{"formula": "SrAl2GeO6", "sg": "C2/m", "xc": "r²SCAN", "bulk modulus [GPa]": 123}